Zr2InZn (space group P4/mmm)
functional: LDA
energy of formation: -0.36 eV per atom

Sn4PbS2Se3 (space group Imm2), at 1 GPa
functional: r2SCAN
lowest optical phonon at the zone centre (negative if imaginary): -85.27 cm⁻¹

K2CdGeCl6 (space group R3)
functional: PBEsol
mean electron mass: 0.41 electron masses

Mn2PdGe (space group P4/mmm)
functional: r2SCAN
energy of formation: -0.30 eV per atom

Mg6GeO8 (space group Fm-3m), -4.5% biaxial strain in the (001) plane
functional: r2SCAN
lowest optical phonon at the zone centre (negative if imaginary): 202.3 cm⁻¹
mean lattice thermal conductivity at 300 K: 18.98 W/(m K)
lattice thermal conductivity across the c axis at 300 K: 21.40 W/(m K)
lattice thermal conductivity along the c axis at 300 K: 14.12 W/(m K)
mean lattice thermal conductivity at 300 K with a single isotope of each element: 19.62 W/(m K)

Ni2Ge (space group P-62m)
functional: r2SCAN
energy of formation: -0.25 eV per atom
experiment: Ni2Ge (Pnma): formation enthalpy = -26.3 kcal/mol (298 K)

Zr6InZn (space group Pm-3)
functional: r2SCAN
electron-phonon coupling constant λ: 0.217
electrons' mean free path at 300 K: 10.40 nm

MgCdO2 (space group R3m), at 4 GPa
functional: r2SCAN
volume: 13.5 Å³ per atom

TiSnTe2Se2 (space group C2)
functional: MACE-MPA-0 (machine-learned potential)
highest zone-centre vibration of the computed cell: 272.5 cm⁻¹

In5N2P2As (space group R3m), +0.8% biaxial strain in the (0001) plane
functional: r²SCAN+SOC
density of states within about 0.2 eV of the Fermi level: 0.069 states/eV per atom

CsAcSeTe (space group R3m)
functional: PBEsol
remark: without LO-TO splitting
top optical phonon: 129 cm⁻¹

GaAl2As2Sb (space group Imm2), +1.2% biaxial strain in the (010) plane
functional: PET-OMAD-S (machine-learned potential)
mean lattice thermal conductivity at 300 K: 25.34 W/(m K)
mean lattice thermal conductivity at 300 K with a single isotope of each element: 25.66 W/(m K)